DFT results

| compound | space group | case | method | remark | formation enthalpy [eV] |
|---|---|---|---|---|---|
| ordered Ta0.5Nb0.5WCo6 | Pmm2, no. 25 | neutral cobalt vacancy (site 2 of 8), relative to the pure elements, supercell of 32 atoms | PBEsol | - | 2.2 |
| ordered In0.875Ga0.125P0.75As0.25 | Pm, no. 6 | neutral antisite indium on the phosphorus sublattice (site 4 of 6), relative to the pure elements, supercell of 32 atoms | r2SCAN | doubtful | 2.3 |
| niobium tungsten molybdenum selenide NbWMo2Se8 | Cm, no. 8 | neutral selenium vacancy (site 4 of 8), relative to the pure elements, supercell of 24 atoms | HSE06 | doubtful: it includes the strain energy of another functional's geometry | 3.4 |
| intermetallic MnCuZn6 | P4/mmm, no. 123 | neutral antisite manganese on the copper sublattice, relative to the pure elements, supercell of 32 atoms | PBEsol | - | 0.4 |
| lead cadmium telluride PbCd2Te3 | P1, no. 1 | neutral lead vacancy (site 2 of 2), relative to the pure elements, supercell of 36 atoms | PBEsol | - | 1.9 |
| Ni2CuIn | I-4m2 | neutral Cu vacancy, 32-atom cell, from the pure elements | HSE06 | doubtful: it includes the strain energy of another functional's geometry | 0.7 |
| La3Ni2N3P2 | I4/mmm, no. 139 | neutral nitrogen vacancy (next to 1 P), relative to the pure elements, supercell of 50 atoms | r2SCAN | - | 2.1 |
| niobium tungsten aluminum carbide NbWAlC | P-3m1, no. 164 | neutral antisite aluminum on the carbon sublattice (next to 6 W), relative to the pure elements, supercell of 32 atoms | HSE06 | doubtful: it includes the strain energy of another functional's geometry | 4.4 |
| strontium magnesium nitride SrMg2N2 | P4mm, no. 99 | neutral lithium at an interstitial site, relative to the pure elements, supercell of 30 atoms | r2SCAN | - | 1.2 |
| intermetallic Hf2Pt3Ni3 | P6_3/mmc, no. 194 | neutral antisite platinum on the hafnium sublattice (site 2 of 2), relative to the pure elements, supercell of 48 atoms | r²SCAN+rVV10 | - | 4.1 |
| magnesium platinum aluminum silicide Mg2Pt4AlSi3 | P-4m2, no. 115 | neutral antisite aluminum on the magnesium sublattice, relative to the pure elements, supercell of 40 atoms | LDA | doubtful: it includes the strain energy of another functional's geometry | 1.0 |
| calcium lead iodide Ca2PbI6 | P-31m, no. 162 | neutral calcium vacancy, relative to the pure elements, supercell of 27 atoms | r²SCAN+rVV10 | - | 7.2 |
| ordered In0.75Al0.25N | Pmn2_1, no. 31 | neutral nitrogen vacancy (site 1 of 4), relative to the pure elements, supercell of 32 atoms | HSE06 | doubtful: it includes the strain energy of another functional's geometry | 1.7 |
| Cu2ZnSiSSe3 | P1 | neutral Cu-on-Se antisite (site 2 of 2), 40-atom cell, from the pure elements | optB86b-vdW | doubtful: it includes the strain energy of another functional's geometry | 2.9 |
| AlB4P3As2 | R3m, no. 160 | neutral aluminum vacancy, relative to the pure elements, supercell of 70 atoms | MACE-MPA-0 (machine-learned potential) | - | -0.2 |
| hafnium niobium titanium oxide HfNbTi2O8 | Immm, no. 71 | neutral antisite hafnium on the titanium sublattice, relative to the pure elements, supercell of 36 atoms | r2SCAN | doubtful | -1.1 |